InGaZnO₄ (amorphous, low density, 4.75 g/cm³), O atom (bonded to 2 Ga and 1 Zn; 2.91 Å from the defect) at an O vacancy (charge 0; the missing O was bonded to 1 In, 1 Ga and 1 Zn; nearest metals In at 1.7 Å, Ga at 1.7 Å, Zn at 2.4 Å, Ga at 3.0 Å and Zn at 3.7 Å) | DFT (r2SCAN) (remark: such values missed their lab check; a learned potential made the glass) | ¹⁷O quadrupolar coupling constant C_Q: 4.96 MHz | asymmetry parameter η of the electric field gradient tensor: 0.37
amorphous Ga-Zn oxide (Ga:Zn = 1:5), O atom (bonded to 4 Zn; 2.88 Å from the defect) at interstitial H (charge +1; as a hydroxyl; nearest metals Zn at 2.3 Å, Zn at 2.4 Å, Zn at 2.5 Å, Zn at 2.7 Å and Zn at 2.7 Å) | HSE06 on r²SCAN geometries (remark: such values missed their lab check; a learned potential made the glass; includes a lasting rearrangement of the glass) | ¹⁷O quadrupolar coupling constant C_Q: 1.83 MHz
amorphous 3:1:1 indium-gallium-zinc oxide, O atom (bonded to 2 In and 2 Ga; 3.75 Å from the defect) at interstitial H (charge -1; as a hydroxyl; nearest metals In at 2.7 Å, In at 2.7 Å, In at 3.0 Å, In at 3.3 Å and In at 3.5 Å) | LAK on r²SCAN geometries (remark: such values missed their lab check; a learned potential made the glass; it may ionize in a larger cell; metals trap two of the electrons, and in HSE06 such forms are almost never as stable as charge +1) | ¹⁷O quadrupolar coupling constant C_Q: 1.95 MHz
amorphous indium zinc oxide with an atomic In:Zn ratio of 1:1, O atom (neighbours Zn at 1.92 Å (which has 4 O), In at 2.18 Å (6 O), In at 2.23 Å (5 O), In at 2.38 Å (3 O); 3.76 Å from the defect) at an O vacancy (charge 0; the missing O was bonded to 2 In and 1 Zn; nearest metals In at 1.7 Å, Zn at 2.0 Å, In at 2.2 Å, In at 3.1 Å and Zn at 3.8 Å) | DFT (r2SCAN) (remark: such values missed their lab check; a learned potential made the glass) | ¹⁷O quadrupolar coupling constant C_Q: -1.46 MHz | asymmetry parameter η of the electric field gradient tensor: 0.10
amorphous 2:1:1 indium-gallium-zinc oxide, O atom (bonded to 1 In, 1 Ga and 1 Zn; to 2 In, 1 Ga and 1 Zn without the defect; 3.46 Å from the defect) at an O vacancy (charge +2; the missing O was bonded to 3 In and 1 Zn; nearest metals In at 2.4 Å, Zn at 2.5 Å, In at 2.6 Å, In at 2.6 Å and In at 3.4 Å) | LAK on r²SCAN geometries (remark: such values missed their lab check; a learned potential made the glass) | ¹⁷O quadrupolar coupling constant C_Q: 4.65 MHz
amorphous 1:2:1 indium-gallium-zinc oxide, O atom (bonded to 3 Ga; 3.72 Å from the defect) at interstitial H (charge -1; as a hydroxyl; nearest metals Zn at 2.4 Å, Ga at 2.5 Å, Zn at 2.6 Å, Ga at 2.7 Å and Zn at 2.7 Å) | DFT (r2SCAN) (remark: such values missed their lab check; a learned potential made the glass; it may ionize in a larger cell; metals trap two of the electrons, and in HSE06 such forms are almost never as stable as charge +1) | ¹⁷O quadrupolar coupling constant C_Q: 5.73 MHz | asymmetry parameter η of the electric field gradient tensor: 0.24
amorphous 2:1:2 indium-gallium-zinc oxide, O atom (bonded to 2 In and 1 Ga at 1.82 to 2.11 Å), defect-free, quenched sample 4 | DFT (r2SCAN) (remark: such values missed their lab check; a learned potential made the glass) | ¹⁷O quadrupolar coupling constant C_Q: 4.81 MHz | asymmetry parameter η of the electric field gradient tensor: 0.22
amorphous In-Ga-Zn oxide (In:Ga:Zn = 3:1:2), O atom (bonded to 2 Ga and 1 Zn; 3.14 Å from the defect) at an O vacancy holding one H (charge -1; as H on metal; the missing O was bonded to 2 In and 1 Ga; nearest metals In at 2.0 Å, In at 2.3 Å, Ga at 2.4 Å, Ga at 3.0 Å and Zn at 3.5 Å) | DFT (r2SCAN) (remark: such values missed their lab check; a learned potential made the glass; metals trap two of the electrons, and in HSE06 such forms are almost never as stable as charge +1) | ¹⁷O quadrupolar coupling constant C_Q: 5.51 MHz | asymmetry parameter η of the electric field gradient tensor: 0.12
amorphous 10:1:1 indium-gallium-zinc oxide, O atom (bonded to 1 In and 2 Ga at 1.82 to 2.20 Å), defect-free, quenched sample 1 | HSE06 on r²SCAN geometries (remark: such values missed their lab check; a learned potential made the glass) | ¹⁷O quadrupolar coupling constant C_Q: 4.77 MHz
amorphous 4:2:3 indium-gallium-zinc oxide, O atom (bonded to 2 In, 1 Ga and 1 Zn; 2.71 Å from the defect) at interstitial H (charge -1; as H on metal; nearest metals In at 2.0 Å, In at 2.0 Å, In at 2.3 Å, Zn at 3.0 Å and Zn at 3.0 Å) | LAK on r²SCAN geometries (remark: such values missed their lab check; a learned potential made the glass; usually not the lowest form at this charge; includes a lasting rearrangement of the glass) | ¹⁷O quadrupolar coupling constant C_Q: 3.52 MHz
amorphous indium gallium oxide with an atomic In:Ga ratio of 3:1, O atom (bonded to 4 In; 3.62 Å from the defect) at an O vacancy holding two H (charge 0; as two H on metals; the missing O was bonded to 2 In and 2 Ga; nearest metals Ga at 2.1 Å, In at 2.1 Å, Ga at 2.2 Å, In at 2.5 Å and Ga at 3.3 Å) | HSE06 on r²SCAN geometries (remark: such values missed their lab check; a learned potential made the glass) | ¹⁷O quadrupolar coupling constant C_Q: -1.84 MHz
amorphous In-Ga-Zn oxide (In:Ga:Zn = 1:4:1), O atom (bonded to 1 In, 2 Ga and 1 Zn; 3.21 Å from the defect) at interstitial H (charge -1; as H on metal; nearest metals Zn at 1.6 Å, Ga at 1.8 Å, Ga at 2.7 Å, Ga at 3.4 Å and Ga at 3.4 Å) | LAK on r²SCAN geometries (remark: such values missed their lab check; a learned potential made the glass; usually not the lowest form at this charge) | ¹⁷O quadrupolar coupling constant C_Q: 2.66 MHz
amorphous 1:3:2 indium-gallium-zinc oxide, O atom (bonded to 2 In and 1 Ga; 2.66 Å from the defect) at an O vacancy holding two H (charge +2; as one H on metal and a hydroxyl; the missing O was bonded to 2 Ga and 1 Zn; nearest metals Ga at 1.7 Å, Zn at 1.9 Å, Ga at 2.5 Å, Ga at 3.1 Å and In at 3.5 Å) | LAK on r²SCAN geometries (remark: such values missed their lab check; a learned potential made the glass) | ¹⁷O quadrupolar coupling constant C_Q: 4.32 MHz
amorphous In-Ga-Zn oxide (In:Ga:Zn = 2:2:1), O atom (bonded to 1 In and 2 Ga; 2.81 Å from the defect) at interstitial H (charge -1; as H on metal; nearest metals In at 1.9 Å, In at 2.0 Å, Ga at 2.6 Å, Ga at 3.1 Å and In at 3.1 Å) | HSE06 on r²SCAN geometries (remark: such values missed their lab check; a learned potential made the glass; usually not the lowest form at this charge; the sign means little, as η is near 1) | ¹⁷O quadrupolar coupling constant C_Q: -4.79 MHz
amorphous 5:1:3 indium-gallium-zinc oxide, O atom (bonded to 3 In and 1 Zn at 2.03 to 2.27 Å), defect-free, quenched sample 2 | LAK on r²SCAN geometries (remark: such values missed their lab check; a learned potential made the glass) | ¹⁷O quadrupolar coupling constant C_Q: 3.57 MHz
amorphous indium zinc oxide with an atomic In:Zn ratio of 2:1, O atom (bonded to 3 In and 1 Zn; 3.61 Å from the defect) at interstitial H (charge -1; as H on metal; nearest metals Zn at 1.6 Å, In at 2.1 Å, In at 3.1 Å, In at 3.6 Å and Zn at 3.6 Å) | DFT (r2SCAN) (remark: such values missed their lab check; a learned potential made the glass; usually not the lowest form at this charge) | ¹⁷O quadrupolar coupling constant C_Q: 3.50 MHz | asymmetry parameter η of the electric field gradient tensor: 0.55
amorphous Ga2O3, O atom (bonded to 3 Ga at 1.87 to 1.93 Å) (the higher in coupling of 2 such), defect-free, quenched sample 4 | LAK on r²SCAN geometries (remark: such values missed their lab check; a learned potential made the glass) | ¹⁷O quadrupolar coupling constant C_Q: 4.37 MHz
amorphous In-Zn oxide (In:Zn = 1:3), O atom (of a hydroxyl; neighbours Zn at 1.98 Å (which has 4 O), In at 2.17 Å (5 O), Zn at 2.33 Å (5 O); H at 0.996 Å; 1.0 Å from the defect) at interstitial H (charge +1; as a hydroxyl; nearest metals Zn at 2.5 Å, In at 2.6 Å, Zn at 2.6 Å, Zn at 2.6 Å and Zn at 2.6 Å) | LAK on r²SCAN geometries (remark: such values missed their lab check; a learned potential made the glass) | ¹⁷O quadrupolar coupling constant C_Q: -4.97 MHz | asymmetry parameter η of the electric field gradient tensor: 0.57
amorphous 5:1:6 indium-gallium-zinc oxide, O atom (bonded to 2 In and 2 Zn; 2.42 Å from the defect) at an O vacancy holding two H (charge +2; as one H on metal and a hydroxyl; the missing O was bonded to 1 In and 3 Zn; nearest metals Zn at 1.8 Å, In at 2.0 Å, Zn at 2.4 Å, Zn at 2.4 Å and In at 3.6 Å) | HSE06 on r²SCAN geometries (remark: such values missed their lab check; a learned potential made the glass; includes a lasting rearrangement of the glass) | ¹⁷O quadrupolar coupling constant C_Q: -3.22 MHz
amorphous indium gallium oxide with an atomic In:Ga ratio of 1:1, O atom (bonded to 3 In and 1 Ga at 1.91 to 2.27 Å), defect-free, quenched sample 2 | LAK on r²SCAN geometries (remark: such values missed their lab check; a learned potential made the glass) | ¹⁷O quadrupolar coupling constant C_Q: -0.97 MHz